DFT results

1. diamond cubic Si (Fd-3m), interstitial Ta, in its lowest form at each charge: DD-r²SCAN relaxation volume (charge -1, Fermi level at the valence band top) 3.9 Å³, relaxation volume (charge -1, Fermi level at the conduction band bottom) 6.6 Å³, slope of the formation energy with tensile biaxial strain in the (001) plane (charge -1, Fermi level at the valence band top) -31 meV/%, slope of the formation energy with tensile strain under uniaxial stress along [110] (charge -1, Fermi level at the valence band top) -14 meV/%
2. 4H-SiC, pair made of a substitutional P impurity at the Si site and a C monovacancy, most stable configuration of each charge state: DD-r²SCAN (remark: not checked against measurements) relaxation volume (charge 0) -2.0 Å³, slope of the formation energy with tensile biaxial strain in the (001) plane (charge 0) 242 meV/%, slope of the formation energy with tensile strain under uniaxial stress along [100] (charge 0, minimum over orientations) 45 meV/%, slope of the formation energy with tensile strain under uniaxial stress along [100] (charge 0, maximum over orientations) 200 meV/%
3. monoclinic HfO₂ (P2₁/c), pair made of interstitial H and interstitial N, most stable configuration of each charge state: r2SCAN meta-GGA (remark: not checked against measurements) relaxation volume (charge 0) 2.6 Å³, slope of the formation energy with tensile biaxial strain in the (001) plane (charge 0) -86 meV/%, slope of the formation energy with tensile strain under uniaxial stress along [100] (charge 0) 24 meV/%